DFT results

Within LAK ΔSCF on r2SCAN geometries, an O atom (neighbours Ga at 1.80 Å (which has 4 O), Zn at 1.93 Å (4 O), Zn at 1.93 Å (4 O); 2.57 Å from the defect) at an O vacancy holding one H (charge +1; as H on metal; the missing O was bonded to 1 Ga and 2 Zn; nearest metals Ga at 1.6 Å, Zn at 2.0 Å, Zn at 2.1 Å, Zn at 3.4 Å and Ga at 3.6 Å) in low-density a-InGaZnO$_{4}$ (ρ = 5.24 g/cm³) (remark: not checked against measurements; a learned potential made the glass; without the cell's charged background, about 0.2 eV higher per unit of positive charge) is found to have an O 1s binding energy relative to the average for oxygen in the defect-free film of 0.29 eV.
Within r2SCAN ΔSCF on HSE06 geometries, an O atom (bonded to 2 Ga at 1.87 to 1.89 Å, 1 Zn at 2.13 Å and 1 In at 2.48 Å; 2.8 Å from the defect's centre; 5.0 Å into the amorphous InGa3Zn2O8 from the interface) at an O vacancy (charge +2; 2.5 Å into the amorphous InGa3Zn2O8 from the interface) in a stack of amorphous InGa$_{3}$Zn$_{2}$O$_{8}$ capped with amorphous HfO$_{2}$ (remark: atoms' shifts narrowly missed their lab check; one small model of the interface; includes a wider rearrangement of the stack) is found to have a change in the same atom's O 1s binding energy on introducing the defect of 0.91 eV.
Within r2SCAN ΔSCF, a substitutional Zn impurity at the Sn site complexed with a substitutional Nb impurity at the Sn site ($\mathrm{Zn_{Sn}}$–$\mathrm{Nb_{Sn}}$) in rutile SnO$_{2}$ (charge -1, atom: O with 1 Nb at 1.87 Å, 1 Sn at 2.05 Å and 1 Zn at 2.32 Å, 1.9 Å from the defect) (remark: such values missed their lab check) is found to have a ΔE$_{B}$(O 1s) relative to the perfect crystal of -0.52 eV, an O 1s initial-state CLS vs. defect-free bulk of -0.22 eV and a ΔE$_{B}$(O 1s) due to final-state effects (vs. the pristine host) of -0.30 eV.
Within LAK ΔSCF on r2SCAN geometries, the O atom (of those within 4 Å) whose 1s level changes most at an O vacancy (charge 0) in amorphous multicomponent oxide with In, Ga and Zn cations in a mole ratio of 2:3:1 (remark: not checked against measurements; a learned potential made the glass; some sites may ionize in a larger cell) is found to have an O 1s ⟨ΔE$_{b}$⟩ over 7 sites (zero at the mean O binding energy of the film without defects) of -0.23 eV, a lowest O 1s core-level shift among 7 sites, relative to the mean O 1s binding energy of the defect-free film of -0.65 eV, an O 1s binding energy minus its mean over O atoms in the defect-free film, highest of 7 sites of 0.43 eV and a 1σ scatter in ΔE$_{B}$(O 1s) over 7 sites of 0.41 eV.
Within HSE06 ΔSCF, an O atom (bonded to 2 Ga at 1.87 to 1.94 Å and 2 Zn at 2.09 to 2.21 Å; 5.1 Å into the amorphous InGaZn4O7 from the interface) in a stack of amorphous InGaZn$_{4}$O$_{7}$ capped with amorphous HfO$_{2}$ (remark: atoms' shifts narrowly missed their lab check; one small model of the interface) is found to have an E$_{B}$ − ⟨E$_{B}$⟩ for O 1s (average taken inside the amorphous InGaZn$_{4}$O$_{7}$) of 1.18 eV.
Within HSE06 ΔSCF on r2SCAN geometries, an O atom (neighbours Zn at 1.96 Å (which has 4 O), In at 2.03 Å (5 O), In at 2.13 Å (5 O); 2.53 Å from the defect) at an O vacancy (charge +2; the missing O was bonded to 4 In; nearest metals In at 2.1 Å, In at 2.3 Å, In at 2.6 Å, In at 2.7 Å and Zn at 3.0 Å) in amorphous In-Zn oxide (In:Zn = 1:1) (remark: not checked against measurements; a learned potential made the glass; includes a lasting rearrangement of the glass; without the cell's charged background, about 0.2 eV higher per unit of positive charge) is found to have an O 1s binding energy relative to the average for oxygen in the defect-free film of 0.11 eV.
Within HSE06 ΔSCF on r2SCAN geometries, an O atom (neighbours Ga at 1.87 Å (which has 4 O), Ga at 1.90 Å (4 O), Ga at 1.92 Å (4 O); 2.81 Å from the defect) at an O vacancy (charge 0; the missing O was bonded to 3 Ga; nearest metals Ga at 1.5 Å, Ga at 1.6 Å, Ga at 2.2 Å, Ga at 3.4 Å and Ga at 3.5 Å) in amorphous Ga2O3 (remark: not checked against measurements; a learned potential made the glass) is found to have an O 1s binding energy relative to the average for oxygen in the defect-free film of 0.75 eV.
A substitutional Y impurity at the Al site ($\mathrm{Y_{Al}}$) in alpha-Al$_{2}$O$_{3}$ (charge 0, atom: O with 4 Al at 1.87 to 2.05 Å, 3.1 Å from the defect) was studied in HSE06 ΔSCF on r2SCAN geometries (remark: such values missed their lab check), where its ΔE$_{B}$(O 1s) relative to the perfect crystal equals 0.05 eV.
The O atom (of those within 4 Å) whose 1s level changes most at an O vacancy (charge 0) in amorphous multicomponent oxide with In, Ga and Zn cations in a mole ratio of 1:1:4 was studied in LAK ΔSCF on r2SCAN geometries (remark: not checked against measurements; a learned potential made the glass; some sites may ionize in a larger cell; some sites include a lasting rearrangement of the glass), where its O 1s ⟨ΔE$_{b}$⟩ over 16 sites (zero at the mean O binding energy of the film without defects) equals -0.07 eV, its lowest O 1s core-level shift among 16 sites, relative to the mean O 1s binding energy of the defect-free film equals -0.62 eV, its O 1s binding energy minus its mean over O atoms in the defect-free film, highest of 16 sites equals 0.43 eV, its 1σ scatter in ΔE$_{B}$(O 1s) over 16 sites equals 0.33 eV, its ΔBE(O 1s) vs. the defect-free film's O mean, avg. of the 4 sites bonded to 1 Ga + 3 Zn equals 0.11 eV and its O 1s ⟨ΔE$_{b}$⟩ over the 4 sites with bonds to 4 Zn (zero at the mean O binding energy of the film without defects) equals -0.10 eV.
An O atom (neighbours In at 2.08 Å (which has 5 O), In at 2.17 Å (5 O), In at 2.20 Å (6 O), In at 2.43 Å (6 O); 2.42 Å from the defect) at interstitial H (charge -1; as H on metal; nearest metals In at 1.8 Å, In at 1.9 Å, Ga at 2.8 Å, Ga at 3.0 Å and Ga at 3.7 Å) in amorphous In-Ga mixed oxide with a molar In-to-Ga ratio of 3:1 was studied in LAK ΔSCF on r2SCAN geometries (remark: not checked against measurements; a learned potential made the glass; usually not the lowest form at this charge; without the cell's charged background, about 0.2 eV higher per unit of positive charge), where its O 1s binding energy relative to the average for oxygen in the defect-free film equals -0.58 eV.
Within HSE06 ΔSCF, an O atom (bonded to 1 Si at 1.60 Å and 2 Hf at 2.09 to 2.23 Å; 0.1 Å into the amorphous HfO2 from the SiO2/HfO2 interface nearest the channel's lower face) in a stack of HfO$_{2}$/SiO$_{2}$ on strained Si$_{0.75}$Ge$_{0.25}$(001) lattice-matched in plane to Si (remark: atoms' shifts narrowly missed their lab check; one small model of the interface; the alloy is an ordered stand-in; includes this model's interface dipole) is found to have an O 1s core-level shift relative to the mean binding energy inside the amorphous SiO$_{2}$ on the channel's top face of -0.46 eV.
Within HSE06 ΔSCF on r2SCAN geometries, an O atom (neighbours Zn at 1.92 Å (which has 4 O), Zn at 2.08 Å (4 O), In at 2.17 Å (6 O), In at 2.24 Å (5 O); 1.94 Å from the defect) at an O vacancy (charge +2; the missing O was bonded to 2 In and 1 Zn; nearest metals Zn at 2.0 Å, In at 2.3 Å, In at 2.6 Å, Ga at 3.2 Å and Zn at 3.3 Å) in amorphous In-Ga-Zn oxide (In:Ga:Zn = 3:1:2) (remark: not checked against measurements; a learned potential made the glass; without the cell's charged background, about 0.2 eV higher per unit of positive charge) is found to have an O 1s binding energy relative to the average for oxygen in the defect-free film of 0.57 eV.
An O atom (bonded to 2 Si at 1.63 to 1.65 Å with an angle of 132°; 3.3 Å from the defect's centre; 1.8 Å into the amorphous SiO2 from the interface) at an O vacancy (charge 0; 0.4 Å into the Si from the interface) in a stack of (001)Si/SiO$_{2}$ structure at 1.5% equibiaxial compressive strain was studied in r2SCAN ΔSCF on HSE06 geometries (remark: atoms' shifts narrowly missed their lab check; one small model of the interface), where its change in the same atom's O 1s binding energy on introducing the defect equals 0.04 eV.
Within PBEsol ΔSCF on HSE06 geometries, an O atom (bonded to 1 H at 1.03 Å, 1 Si at 1.65 Å and 1 Ga at 1.94 Å; bonded to the added H; 1.8 Å into the amorphous SiO2 from the interface at the N face (000-1) of GaN) at interstitial H (charge +1; 2.4 Å into the amorphous SiO2 from the interface at the N face (000-1) of GaN) in a stack of SiO$_{2}$/GaN system (polar GaN orientations) (remark: atoms' shifts narrowly missed their lab check; one small model of the interface) is found to have a change in the same atom's O 1s binding energy on introducing the defect of 2.92 eV, a contribution of initial-state effects to the oxygen 1s XPS shift compared with the same atom without the defect of 2.71 eV and a final-state contribution to the O 1s core-level shift relative to the same atom without the defect of 0.21 eV.
An O atom (bonded to C and Si; one of 2 alike) of intact adsorbed Si(OEt)4 on bare Ir(111) (coverage 0.98 per nm²) was studied in PBEsol ΔSCF on r2SCAN+rVV10 geometries (remark: not checked against measurements), where its core-level O 1s binding-energy shift (relative to O bonded to C and Si in gaseous Si(OEt)4, after adding the adsorbate-free surface's work function) equals 0.17 eV.
Within r2SCAN ΔSCF, an O atom (neighbours Zn at 1.90 Å (which has 4 O), Zn at 1.95 Å (3 O), Zn at 2.03 Å (5 O), Zn at 2.06 Å (5 O); 3.19 Å from the defect) at an O vacancy holding one H (charge -1; as H on metal; the missing O was bonded to 1 In and 3 Zn; nearest metals Zn at 1.9 Å, Zn at 2.0 Å, Zn at 2.1 Å, In at 2.1 Å and Zn at 3.0 Å) in amorphous In-Zn mixed oxide with a molar In-to-Zn ratio of 1:3 (remark: not checked against measurements; a learned potential made the glass; it may ionize in a larger cell; metals trap two of the electrons, and in HSE06 such forms are almost never as stable as charge +1; without the cell's charged background, about 0.2 eV higher per unit of positive charge) is found to have an O 1s binding energy relative to the average for oxygen in the defect-free film of -0.90 eV.
An O atom (bonded to C, and to Hf of the surface; O-C 1.27 Å, O-surface Hf 2.19 Å) of intact adsorbed Mo(CO)6 on pristine ($\bar{1}$11) facet of m-HfO$_{2}$ (coverage 0.76 per nm²) was studied in r2SCAN ΔSCF on r2SCAN+rVV10 geometries (remark: not checked against measurements), where its core-level O 1s binding-energy shift (relative to O bonded to C in gaseous hexacarbonylmolybdenum) equals -3.37 eV, its initial-state part of the O 1s shift (relative to O bonded to C in gaseous hexacarbonylmolybdenum) equals -2.28 eV and its final-state (screening) part of the O 1s shift (relative to O bonded to C in gaseous hexacarbonylmolybdenum) equals -1.09 eV.
An O atom (bonded to 1 Al at 1.81 Å, 1 Ga at 1.89 Å and 1 Zn at 1.95 Å; 3.0 Å from the defect's centre; 0.2 Å into the amorphous InGa3Zn2O8 from the interface) at interstitial H (charge +1; 0.7 Å into the amorphous InGa3Zn2O8 from the interface) in a stack of amorphous InGa$_{3}$Zn$_{2}$O$_{8}$ capped with amorphous Al$_{2}$O$_{3}$ was studied in r2SCAN ΔSCF on HSE06 geometries (remark: atoms' shifts narrowly missed their lab check; one small model of the interface; includes a wider rearrangement of the stack), where its change in the same atom's O 1s binding energy on introducing the defect equals 1.52 eV.
Within r2SCAN ΔSCF, an O atom (neighbours Ga at 1.87 Å (which has 4 O), Zn at 1.93 Å (4 O), Zn at 2.00 Å (5 O), Zn at 2.01 Å (4 O)) in amorphous Ga-Zn mixed oxide with a molar Ga-to-Zn ratio of 1:2 (defect-free, quenched sample 2) (remark: not checked against measurements; a learned potential made the glass) is found to have an O 1s binding energy relative to the average for oxygen in the defect-free film of -0.01 eV.
Within PBEsol ΔSCF on HSE06 geometries, an O atom (bonded to 2 Ga at 1.82 to 1.90 Å and 1 Zn at 1.97 Å; 7.0 Å into the amorphous InGaZnO4 from the interface) in a stack of model 2 of an amorphous SiO$_{2}$ film on amorphous InGaZnO$_{4}$ (remark: atoms' shifts narrowly missed their lab check; one small model of the interface) is found to have an E$_{B}$ − ⟨E$_{B}$⟩ for O 1s (average taken inside the amorphous InGaZnO$_{4}$) of -0.26 eV, an O 1s binding-energy shift in the initial-state approximation, referenced to the mean line inside the amorphous InGaZnO$_{4}$ layer of -0.48 eV and a final-state contribution to the O 1s core-level shift relative to the mean line inside the amorphous InGaZnO$_{4}$ of 0.22 eV.
An O atom (neighbours Ga at 1.86 Å (which has 4 O), Ga at 1.90 Å (5 O), Ga at 1.90 Å (5 O); 2.41 Å from the defect) at interstitial H (charge -1; as H on metal; nearest metals Ga at 1.5 Å, Ga at 1.8 Å, Ga at 3.0 Å, Ga at 3.1 Å and Ga at 3.2 Å) in amorphous Ga-Zn mixed oxide with a molar Ga-to-Zn ratio of 5:1 was studied in HSE06 ΔSCF on r2SCAN geometries (remark: not checked against measurements; a learned potential made the glass; usually not the lowest form at this charge; without the cell's charged background, about 0.2 eV higher per unit of positive charge), where its O 1s binding energy relative to the average for oxygen in the defect-free film equals -0.60 eV.
Within HSE06 ΔSCF on r2SCAN geometries, an O interstitial defect complexed with a substitutional In impurity ($\mathrm{O_{i}}$–$\mathrm{In_{Si}}$) in diamond cubic Si (charge +1, atom: O with 2 Si at 1.64 to 1.68 Å, part of the defect) (remark: such values missed their lab check; one k-point can split like atoms by about 0.3 eV) is found to have an O 1s binding energy minus that of interstitial oxygen in charge state 0 of 0.91 eV.
Within HSE06 ΔSCF, an O atom (bonded to 3 Al at 1.73 to 1.89 Å; 2.7 Å from the defect's centre; 5.2 Å into the amorphous Al2O3 from the interface at the Ga face (0001) of Al0.25Ga0.75N) at an O vacancy (charge +2; 3.2 Å into the amorphous Al2O3 from the interface at the N face (000-1) of Al0.25Ga0.75N) in a stack of Al2O3 on Al0.25Ga0.75N(0001) (remark: atoms' shifts narrowly missed their lab check; one small model of the interface; the glass has partly ordered; includes a wider rearrangement of the stack; atoms move off their sites) is found to have a change in the same atom's O 1s binding energy on introducing the defect of 1.37 eV.
Within r2SCAN ΔSCF, the O atom (of those within 4 Å) whose 1s level changes most at interstitial H (charge -1) in amorphous multicomponent oxide with In, Ga and Zn cations in a mole ratio of 5:1:6 (remark: not checked against measurements; a learned potential made the glass; without the cell's charged background, about 0.2 eV higher per unit of positive charge; some sites include a lasting rearrangement of the glass; most sites probably have a lower form) is found to have an O 1s ⟨ΔE$_{b}$⟩ over 16 sites (zero at the mean O binding energy of the film without defects) of -0.13 eV, a lowest O 1s core-level shift among 16 sites, relative to the mean O 1s binding energy of the defect-free film of -0.78 eV, an O 1s binding energy minus its mean over O atoms in the defect-free film, highest of 16 sites of 0.65 eV, a ΔBE(O 1s) vs. the defect-free film's O mean, avg. of the 3 sites bonded to 2 In + 2 Zn of -0.28 eV and a ΔBE(O 1s) vs. the defect-free film's O mean, avg. of the 3 sites bonded to 1 In + 3 Zn of -0.20 eV.